Calculated properties

Formula, Symmetry, Case, Functional, Remark, Result
"m-HfO2(-111) surface, adsorbate-free", -, "reaction AlCl3 → AlCl2* + Cl* (dissociative adsorption), computational cell spanning 1.31 nm^2", r2SCAN+rVV10, -, length of the new Al-O bond in the product 1.81 Å; length of the new Cl-Hf bond in the product 2.88 Å
wurtzite GaN, P63mc, "B on Ga's site next to Fe on Ga's site, charge 0, C1 symmetry, local vibrational mode: the 4th highest of 7, mostly of atoms other than the defect's B, in a phonon gap", r2SCAN, "its lab check passed, but had no case like this", harmonic wavenumber 523 cm-1